DFT results

With HSE06 on r²SCAN geometries, we obtain for a Ga atom (bonded to 5 O; 3.36 Å from the defect) at interstitial H (charge -1; as H on metal; nearest metals Ga at 1.5 Å, Zn at 2.5 Å, In at 2.6 Å, Zn at 2.9 Å and In at 3.3 Å) in amorphous InGaZnO4 generated with a cooling rate of 270 K/ps (remark: such values missed their lab check; a learned potential made the glass; usually not the lowest form at this charge) a quadrupole coupling C_Q of ⁷¹Ga of 11.8 MHz.